crystal  space group  system  functional  remark  result
C14H14N4O4  P-1  -1.5% biaxial strain in the (001) plane  r2SCAN+rVV10  -  E_strained − E_unstrained 0.237 meV atom⁻¹; average of the two in-plane principal stresses (tension taken as positive) -0.333 GPa
YScTi2V2Ir4  C222  -4.5% biaxial strain in the (001) plane, other dimensions held  MACE-MPA-0 (machine-learned potential)  doubtful: it relaxed to a cell whose proportions differ from the given one's by over 8%  E_strained − E_unstrained 84.86 meV atom⁻¹; average of the two in-plane principal stresses (tension taken as positive) -18.28 GPa
Si-III  -  uniaxially strained by +1.5% along [110]  LC-ωPBE  -  E_strained − E_unstrained 2.653 meV atom⁻¹; longitudinal stress in uniaxial tension (+) or compression (−) 3.168 GPa
K2AuCuSe2  No. 12  (010) biaxial strain, ε = +1.5%  r2SCAN  -  E_strained − E_unstrained 2.269 meV atom⁻¹; average of the two in-plane principal stresses (tension taken as positive) 0.826 GPa
LiO2Br  P42/ncm  +2.4% biaxial strain in the (001) plane, other dimensions held  MACE-MPA-0+D3(BJ) (machine-learned potential)  -  E_strained − E_unstrained 4.083 meV atom⁻¹; average of the two in-plane principal stresses (tension taken as positive) 1.873 GPa
RuAl3  No. 194  (11-20) biaxial strain, ε = +2%  MACE-MPA-0 (machine-learned potential)  -  E_strained − E_unstrained 9.179 meV atom⁻¹; average of the two in-plane principal stresses (tension taken as positive) 4.566 GPa
IrN2  No. 14  (100) biaxial strain, ε = -1.5%  PET-MAD-S 1.6 (machine-learned potential)  -  E_strained − E_unstrained 10.73 meV atom⁻¹; average of the two in-plane principal stresses (tension taken as positive) -12.68 GPa
YNi2B2  Fddd  +2% uniaxial strain along [001], other dimensions held  PET-MAD-S 1.6 (machine-learned potential)  doubtful: it relaxed to a cell whose proportions differ from the given one's by over 8%  E_strained − E_unstrained 3.078 meV atom⁻¹; longitudinal stress in uniaxial tension (+) or compression (−) 3.803 GPa
TaZn7  No. 225  uniaxially strained by +3% along [111]  PET-OMAD-S (machine-learned potential)  -  E_strained − E_unstrained 5.673 meV atom⁻¹; longitudinal stress in uniaxial tension (+) or compression (−) 4.105 GPa
anti-ReO3 Cu3N  -  sheared by +1.8% between the [001] and [110] axes  PBEsol  -  E_strained − E_unstrained 0.211 meV atom⁻¹; τ_shear 0.351 GPa
PtTi4Al5  No. 83  uniaxially strained by +1.2% along [001]  EAM (force field)  doubtful: it relaxed to a cell whose proportions differ from the given one's by over 8%  E_strained − E_unstrained 0.535 meV atom⁻¹; longitudinal stress in uniaxial tension (+) or compression (−) 0.806 GPa
Pt2Al  No. 51  (100) biaxial strain, ε = -2%  MEAM (force field)  -  E_strained − E_unstrained 12.73 meV atom⁻¹; average of the two in-plane principal stresses (tension taken as positive) -7.011 GPa
ZnTe  No. 186  (0001) biaxial strain, ε = +2%  bond-order (force field)  -  E_strained − E_unstrained 6.278 meV atom⁻¹; average of the two in-plane principal stresses (tension taken as positive) 1.749 GPa
ordered Mg0.4Cd0.4Hg0.2Te  No. 8  biaxially strained by +2% in the (001) plane, cell otherwise fixed  PET-MAD-S 1.6 (machine-learned potential)  -  E_strained − E_unstrained 6.759 meV atom⁻¹; average of the two in-plane principal stresses (tension taken as positive) 1.508 GPa
orthorhombic LuNiO3  -  sheared by +2.25% between the [010] and [100] axes  PET-OMat-S (machine-learned potential)  -  E_strained − E_unstrained 1.616 meV atom⁻¹; τ_shear 2.184 GPa
Zr3Ta4C7  No. 160  (0001) biaxial strain, ε = -1.5%  MACE-MPA-0 (machine-learned potential)  -  E_strained − E_unstrained 10.81 meV atom⁻¹; average of the two in-plane principal stresses (tension taken as positive) -9.826 GPa
Sn4SiCGe4  No. 1  (001) biaxial strain, ε = -1%  PBEsol  -  E_strained − E_unstrained 2.130 meV atom⁻¹; average of the two in-plane principal stresses (tension taken as positive) -1.334 GPa
Ge2ZrF8  No. 12  uniaxially strained by -0.5% along [010]  r2SCAN+rVV10  -  E_strained − E_unstrained 0.254 meV atom⁻¹; longitudinal stress in uniaxial tension (+) or compression (−) -0.615 GPa
Mg2CdGeS4  No. 8  (001) biaxial strain, ε = +1%  r2SCAN+rVV10  -  E_strained − E_unstrained 1.752 meV atom⁻¹; average of the two in-plane principal stresses (tension taken as positive) 1.547 GPa
cubic LaAlO3  No. 221  biaxially strained by +2% in the (001) plane, cell otherwise fixed  PBEsol  -  E_strained − E_unstrained 12.44 meV atom⁻¹; average of the two in-plane principal stresses (tension taken as positive) 8.849 GPa
Tl2NbO3F  No. 107  uniaxially strained by -1% along [100]  r2SCAN  -  E_strained − E_unstrained 0.865 meV atom⁻¹; longitudinal stress in uniaxial tension (+) or compression (−) -1.498 GPa
RhGa  No. 198  (001) biaxial strain, ε = -2%  PBEsol  -  E_strained − E_unstrained 11.77 meV atom⁻¹; average of the two in-plane principal stresses (tension taken as positive) -6.643 GPa
body-centered tetragonal In  -  +3% uniaxial deformation along [001], cell otherwise fixed  PBEsol  doubtful: the k-mesh, or the interpolation on it, may be too coarse  E_strained − E_unstrained 4.094 meV atom⁻¹; longitudinal stress in uniaxial tension (+) or compression (−) 1.609 GPa
TiW2Mn  No. 129  biaxially strained by +2.4% in the (001) plane, cell otherwise fixed  SevenNet-l3i5 (machine-learned potential)  -  E_strained − E_unstrained 23.48 meV atom⁻¹; average of the two in-plane principal stresses (tension taken as positive) 10.04 GPa
ordered PbS0.25Te0.75  No. 123  +2% uniaxial deformation along [001], cell otherwise fixed  PET-OMat-S (machine-learned potential)  -  E_strained − E_unstrained 3.599 meV atom⁻¹; longitudinal stress in uniaxial tension (+) or compression (−) 1.628 GPa
HfTe2  No. 186  (0001) biaxial strain, ε = +1.6%  r2SCAN+D3(BJ)  -  E_strained − E_unstrained 4.059 meV atom⁻¹; average of the two in-plane principal stresses (tension taken as positive) 1.385 GPa
Ge2STe  R3m  +0.75% biaxial strain in the (0001) plane  optB88-vdW  -  E_strained − E_unstrained 0.752 meV atom⁻¹; average of the two in-plane principal stresses (tension taken as positive) 0.625 GPa
AuCl3  No. 14  sheared by +1.5% between the [001] and [010] axes  PET-OMAD-S+D3(BJ) (machine-learned potential)  -  E_strained − E_unstrained 0.200 meV atom⁻¹; τ_shear 0.190 GPa
CuAu-type In0.5Ga0.5P  -  (001) biaxial strain, ε = +2.4%  CHGNet 0.3.0 (machine-learned potential)  -  E_strained − E_unstrained 3.422 meV atom⁻¹; average of the two in-plane principal stresses (tension taken as positive) 0.963 GPa
ZrSiS  No. 129  (110) biaxial strain, ε = -1%  PET-OMat-S+D3(BJ) (machine-learned potential)  -  E_strained − E_unstrained 3.365 meV atom⁻¹; average of the two in-plane principal stresses (tension taken as positive) -3.373 GPa
Li2PbSnS2Se2  P2  -1.5% biaxial strain in the (001) plane  r2SCAN  -  E_strained − E_unstrained 0.957 meV atom⁻¹; average of the two in-plane principal stresses (tension taken as positive) -0.277 GPa
ordered RuGe0.5Si0.5  No. 4  (010) biaxial strain, ε = +2.4%  r2SCAN  -  E_strained − E_unstrained 12.53 meV atom⁻¹; average of the two in-plane principal stresses (tension taken as positive) 6.085 GPa